Simulation summary

r2SCAN ΔSCF on r2SCAN+rVV10 geometries run on bare AlN(10-10), surface N atom (bonded to H and 3 Al; level with the adsorbate-free surface's top heavy atom) beside reacted acetic acid (split into C2H3O2 (on Al) and H (on N)), coverage 1.08 per nm² (remark: its lab check passed, but had no case like this; other products may be lower) finished: core-level N 1s binding energy (from the vacuum level of the adsorbate-free surface, calibrated to one measured line) = 402.52 eV, core-level N 1s binding-energy shift (relative to the substrate's own line) = 1.41 eV, initial-state part of the N 1s shift (relative to the substrate's own line) = 0.66 eV, final-state (screening) part of the N 1s shift (relative to the substrate's own line) = 0.75 eV
r2SCAN run on amorphous phase of In-Ga-Zn-O with 1:2:1 cation stoichiometry, O atom (neighbours Ga at 1.82 Å (which has 3 O), Zn at 1.89 Å (5 O), Zn at 1.93 Å (4 O); 2.41 Å from the defect) at an O vacancy (charge +1; the missing O was bonded to 1 In, 2 Ga and 1 Zn; nearest metals Ga at 1.8 Å, In at 1.9 Å, Ga at 2.1 Å, Zn at 2.5 Å and Zn at 3.5 Å) (remark: not checked against measurements; a learned potential made the glass; this form is never the stable one in HSE06) finished: isotropic ¹⁷O hyperfine coupling = -34.3 MHz, principal ¹⁷O hyperfine value (smallest in size) = -23.3 MHz, principal ¹⁷O hyperfine value (middle in size) = -23.7 MHz, principal ¹⁷O hyperfine value (largest in size) = -55.9 MHz
r2SCAN run on an O vacancy with added 2 H near the interface of amorphous Al2O3 on amorphous InGa3Zn2O8, 0.3 Å into the amorphous InGa3Zn2O8 from interface 1 (remark: one site in one model; includes a wider rearrangement of the stack; a lower structure may be missing; not checked against measurements) finished: binding energy (positive if bound) relative to 2 free H atoms (charge +2 before and after) = 5.28 eV, binding energy (positive if bound) relative to 2 free H atoms (Fermi level at the CBM of amorphous InGa3Zn2O8) = 5.28 eV
DD-PBE0 on HSE06 geometries run on low quartz (silica), complex formed by a B substitutional on Si and a missing O atom, charge 0, spin 1/2, about C1 symmetry, nucleus: O with 2 Si at 1.61 to 1.62 Å, 1.62 Å from the atom with the most spin, the lower in isotropic coupling's size of 2 such finished: isotropic ¹⁷O hyperfine coupling a = -90.8 MHz, axial ¹⁷O hyperfine coupling b (A∥ = a + 2b) = -7.13 MHz, quadrupole coupling eQVzz/h of ¹⁷O = -5.58 MHz, net spin on the atom (in its Voronoi cell) = 0.052 electrons
DD-PBE0 run on an O vacancy holding one H in amorphous In2O3 (remark: a learned potential made the glass; not checked against measurements) finished: standard deviation over sites of the reaction energy per H of filling the vacancy from H2 gas (charge 0 when empty and +1 when filled, Fermi level at the conduction band minimum) = 0.32 eV, standard deviation over sites of the reaction energy per H of filling the vacancy from H2 gas (charge +2 when empty and +1 when filled, Fermi level at the conduction band minimum) = 0.36 eV
r2SCAN run on B segregated to the coincidence interface between Mo(110) and body-centered cubic Ta(110), one solute atom per 0.63 nm², matched at 9:8 surface cells, rotated by 19.5°, Ta strained by 1.1% and 1.1% (remark: not checked against measurements; an idealized interface, with no sites tried inside the Ta; an atom of the conductor has entered the other material) finished: segregation energy from an interstitial site in bulk Mo (negative if bound) (most stable site) = -1.94 eV
HSE06-D3(BJ)//r2SCAN+rVV10 with a ωB97M-V cluster correction run on otherwise H-covered Si(110), reaction SnH4(g) → SnH3* + H* (dissociative adsorption) at two bonded surface atoms (bare Si and bare Si), 1.25 nm² cell (remark: r2SCAN+rVV10 missed its lab check on barriers) finished: activation barrier (from the adsorbed state) = 0.15 eV, transition-state energy (relative to the separated reactants) = -0.49 eV, reverse barrier = 2.25 eV
r2SCAN on rescaled RPBE geometries run on nickel (Ni) in Fm-3m, No. 225, interstitial N atom, ferromagnetic, most stable site, N next to 6 Ni, N taken from N2 gas (remark: the same calculation in RPBE missed its lab check on heats of solution; this functional tends to overestimate metals' moments) finished: solution energy (without zero-point energy) = 1.14 eV, solution energy (with zero-point energy from RPBE) = 1.16 eV